Simulation summary

Formula	Space group	Case	Functional	Remark	Result
AgCrZr$_{2}$	P4/mmm	-	AM05	-	mean density of states in a window of roughly ±0.2 eV centred on E$_{F}$ 1.056 states/eV per atom; average electron speed at the Fermi level 2.960 10⁵ m/s
Ta2W4Mo	R-3m	-2.4% uniaxial strain along [0001]	SCAN+rVV10	-	mean density of states in a window of roughly ±0.2 eV centred on E$_{F}$ 0.395 states/eV per atom
Pd$_{5}$NiSi$_{3}$	I$\bar{4}$m2	-1.5% uniaxial deformation along [100], cell otherwise fixed	HSEsol	-	mean density of states in a window of roughly ±0.2 eV centred on E$_{F}$ 0.334 states/eV per atom; ΔE vs. the undeformed cell 2.876 meV atom⁻¹; uniaxial stress (tension positive) -4.238 GPa
Co4PtCu	Pmm2	-	HSE12	doubtful: the cell isn't fully relaxed	mean density of states in a window of roughly ±0.2 eV centred on E$_{F}$ 0.253 states/eV per atom; spin polarization around the Fermi energy -9.30 %; maximum local spin moment 2.459 Bohr magnetons
Rh$_{8}$Ru	I4/mmm	-1% biaxial strain parallel to (001)	DFT (r2SCAN)	-	mean density of states in a window of roughly ±0.2 eV centred on E$_{F}$ 1.065 states/eV per atom; ΔE vs. the undeformed cell 4.585 meV atom⁻¹; half-trace of the in-plane stress tensor (compression negative) -5.123 GPa
NiPtMoNb	Pmmm	-	MS-PBEl	-	mean density of states in a window of roughly ±0.2 eV centred on E$_{F}$ 0.782 states/eV per atom; average electron speed at the Fermi level 3.750 10⁵ m/s
vanadium digermanide	I4/mmm	-	DFT (LDA)	-	mean density of states in a window of roughly ±0.2 eV centred on E$_{F}$ 0.416 states/eV per atom; average electron speed at the Fermi level 4.904 10⁵ m/s
Hf6PtAl2	P-62m	-	LAK	-	mean density of states in a window of roughly ±0.2 eV centred on E$_{F}$ 0.650 states/eV per atom
rutile tantalum dioxide	-	-	WC	-	mean density of states in a window of roughly ±0.2 eV centred on E$_{F}$ 0.403 states/eV per atom
PbAu$_{2}$Sb	P4/mmm	constrained to the Au$_{2}$SnSb lattice	PBEsol+D3(BJ)	-	mean density of states in a window of roughly ±0.2 eV centred on E$_{F}$ 0.413 states/eV per atom; average electron speed at the Fermi level 11.79 10⁵ m/s
Ge$_{3}$Se$_{4}$	C2/m	+0.8% biaxial strain parallel to (010)	DFT (r2SCAN)	-	mean density of states in a window of roughly ±0.2 eV centred on E$_{F}$ 0.345 states/eV per atom; ΔE vs. the undeformed cell 0.755 meV atom⁻¹; half-trace of the in-plane stress tensor (compression negative) 0.751 GPa
LaIr2Sn2	I4/mmm	on the lattice of LaIr2Ga2	rev-vdW-DF2	-	mean density of states in a window of roughly ±0.2 eV centred on E$_{F}$ 0.494 states/eV per atom